adsorbate-free wurtzite ZnO(10-10), band of the antisymmetric Zn-O stretch of O bonded to Mo and three Zn (mixed with the antisymmetric Mo-O stretch of O bonded to Mo and three Zn; the higher in wavenumber of 2 such; one mode per cell) at the reacting site after the step MoO2Cl2 → MoO2Cl* + Cl*, 1.3 nm² cell by r2SCAN+rVV10 (remark: the product may have lower forms; less sure, as it couples to atoms that were held) → participation of the named motion in the band 54 %
rutile SnO2, Zn replacing Sn (Zn_Sn), charge +1, spin 3/2, about Cs symmetry, nucleus: Zn with 3 O at 1.94 to 1.95 Å, part of the defect, 2.36 Å from the atom with the most spin by DFT-HSE06 (remark: a lower, rearranged state exists; the isotropic part lacks core polarization) → zinc-67 hyperfine interaction along the principal axis of weakest coupling -4.68 MHz, intermediate-magnitude principal value of the ⁶⁷Zn hyperfine tensor -5.22 MHz, ⁶⁷Zn HFC tensor eigenvalue of greatest magnitude -5.73 MHz